First-principles data

Compound	Symmetry	Case	Theory	Result
GeNiTa(0 0 1) surface	Pnma	10.7-Å-thick slab	HSEsol	computed energy band gap 0.00 eV
cubic SrTiO3	Pm-3m	Mn substituting for Ti, 1 in 8	LDA+U	total spin moment per cell 3 μ_B; highest spin moment of any atom 2.893 μ_B
Co12Cu3Pd	P-6m2	-	DFT (PBEsol)	mean atomic volume 10.8 Å³ per atom
Co4NbPt	F-43m	neutral Pt-site vacancy (V_Pt), 24-atom cell, μi = μi(pure element)	DFT (r2SCAN)	energy of formation 3.20 eV
CoInS3Ti	P2_1/m	-	DFT (r2SCAN)	electronic density of states near the Fermi level (within about 0.4 eV) 0.286 states/eV per atom; spin polarization ratio near the Fermi energy -39.05 %; highest spin moment of any atom 1.723 μ_B
AsBBaIr2(1 0 0) surface	I4mm	6.0-Å-thick slab	DFT (LDA)	work function φ 4.28 eV
Ti2CrZn	P4/mmm	(110) surface, 10.8 Å film	DFT (r2SCAN)	electronic density of states near the Fermi level (within about 0.2 eV) 1.196 states/eV per atom
Ti5V3O16	P1	-	DFT (PBEsol)	formation enthalpy -2.84 eV atom⁻¹
WPt4Cu3	I4/mmm	-	DFT (r2SCAN)	mean atomic volume 14.0 Å³ per atom
CdGeK2O4(1 0 0) surface	I-4	11.8-Å-thick slab	HISS	ionization energy 7.27 eV
HfN2Ta(10-10) surface	P-3m1	5.2-Å-thick slab	HSE12s	work function φ 4.22 eV
ordered Na0.5Li2.5TeF	I4/mmm	-	hybrid DFT (HSE06)	incompressibility 41 GPa